Calculated properties

Q: What does DFT-r2SCAN give for Sr$_3$Pt$_4$Cd$_7$ (C2/m)?
A: The bulk modulus is 69 GPa.

Task: estimate the DFT-r2SCAN result for BaTb2Te4 (Pnma).
Answer: bulk modulus 42 GPa

Q: What does DFT-r2SCAN give for Pd$_3$B (Pnma)?
A: The bulk modulus is 192 GPa.

Task: estimate the DFT-r2SCAN result for Tb$_4$Fe$_{29}$Si$_5$ (C2/m).
Answer: bulk modulus 123 GPa

Task: estimate the DFT-r2SCAN result for PbNb$_8$O$_{14}$ (Pbam).
Answer: bulk modulus 192 GPa

Q: What does DFT-r2SCAN give for Sc$_2$Sn$_2$O$_7$ (C2/m)?
A: The bulk modulus is 124 GPa.

Task: estimate the DFT-r2SCAN result for CuAg (P4/mmm).
Answer: bulk modulus 127 GPa

Task: estimate the DFT-PBEsol result for Ti$_2$MoGe$_2$ (P4/mbm).
Answer: bulk modulus 172 GPa